{"formula": "rhodium aluminide (RhAl)", "sg": "Pm-3m, No. 221", "case": "isolated [110] wire in vacuum, 0.98 nm in diameter,, 24 atoms per repeat, as Al12Rh12, 300 K, current along the wire", "xc": "r2SCAN meta-GGA", "remark": "not checked against measurements", "ballistic conductance [G₀]": 5.73, "ballistic conductance per cross-sectional area [×10¹⁵ S/m²]": 0.590, "ratio to the bulk's ballistic conductance per area": 1.43, "ratio to the bulk's conductivity (at the same constant relaxation time)": 1.15}